Calculated properties

With B3LYP-D4/C-PCM, we obtain for the first Si-N cleavage intermediate (silicon nitride cluster model Si(NH2)2F-NHSiH3, etchant H3PO4, aqueous) (1 further explicit water, etchant at 1 mol/L, associative path; at this point: adduct) a Si-N bond distance (bond to the leaving group) of 1.716 Å, a length of the new Si-O bond of 1.786 Å and an angle between the newly formed bond and the leaving-group bond of 91 °.